DFT results

Crystal, System, Method, E_vac − E_VBM [eV]
GeSSe, "sheet, lattice fixed to that of SnSSe", DFT (LDA), 6.45